Calculations on a S–F defect pair (S_N–F_i) in wurtzite gallium(III) nitride (P63mc) (in its lowest form at each charge) with DD-r2SCAN (remark: not checked against measurements) yield a P_min (q = 0), lowest principal value of the elastic dipole tensor P_ij (P > 0 for expansion) of 23.9 eV, an intermediate eigenvalue of the elastic dipole tensor in charge state 0 (positive for lattice expansion) of 25.2 eV and an elastic dipole tensor, max. principal value (q = 0, > 0 for expansion) of 27.2 eV.

Calculations on an Al–Ga defect pair (Al_Ge–Ga_Ge) in rutile germania (in its lowest form at each charge) with HSEsol (remark: the pair may not be bound; not checked against measurements) yield a lowest principal value of the force dipole tensor at defect charge q = -2, Fermi level at the top of the valence band (positive when it dilates the crystal) of 5.5 eV, an intermediate principal value of the elastic dipole tensor (positive = expansive) for charge state -2, Fermi level at the VBM of 6.0 eV and a maximum eigenvalue of the elastic dipole tensor P_ij for q = -2 and E_F = E_VBM (positive = expansive) of 6.9 eV.

With hybrid DFT (HSE06), we obtain for a pair made of vanadium substituting for Si and the H interstitial in 4H-silicon carbide (in its lowest form at each charge) (remark: not checked against measurements) a lowest principal value of the force dipole tensor at defect charge q = +1, Fermi level at the top of the valence band (positive when it dilates the crystal) of 4.0 eV, an intermediate principal value of the elastic dipole tensor (positive = expansive) for charge state +1, Fermi level at the VBM of 13.2 eV and a maximum eigenvalue of the elastic dipole tensor P_ij for q = +1 and E_F = E_VBM (positive = expansive) of 13.9 eV.

With hybrid DFT (HSE06), we obtain for an In–S defect pair (In_Si–S_Si) in diamond cubic silicon (Fd-3m) (in its lowest form at each charge) a P_min (q = 0), lowest principal value of the elastic dipole tensor P_ij (P > 0 for expansion) of 2.8 eV, an intermediate eigenvalue of the elastic dipole tensor in charge state 0 (positive for lattice expansion) of 7.6 eV and an elastic dipole tensor, max. principal value (q = 0, > 0 for expansion) of 7.6 eV.